## CeTaC2 [R-3m]
r²SCAN results
volume: 14 Å³/atom